Simulation summary

Task: estimate the PBEsol+DMFT result for tetragonal RhRuZr4 in P4/mmm.
Answer: highest long-lived on-site d-electron moment in the paramagnetic (PM) phase 0.077 μ_B, largest instantaneous d-shell moment m_inst 1.475 μ_B and effective mass enhancement 1.042